compound	symmetry	case	method	remark	result
LaYAuZn	#216	-	PBEsol+SOC	-	single-crystal elastic constant C44 27.87 GPa; VRH Poisson's ratio 0.353; longitudinal wave speed c<sub>L</sub> in a polycrystal 3.477 km s⁻¹; speed of sound (shear waves, polycrystal) 1.656 km s⁻¹; elastic Debye temperature θ<sub>D</sub> 192.5 K
CuBrCl	#11	same cell size and shape as AgBrCl	LDA	doubtful: it relaxed to a cell whose proportions differ from the given one's by over 8%	net magnetization 0.00 μB/atom